Simulation summary

cubic Cu in Fm-3m, cubic, F_Cu-O_i pair, cell with 108 lattice sites, defect–defect distance 2.73 Å, 2 bridging host atoms, O 6-fold coordinated to Cu
functional: PBEsol on rescaled r2SCAN geometries
remark: not checked against measurements; the interaction reaches far, so further shells and periodic images may matter
binding energy of the complex (positive if association is favoured): 0.315 eV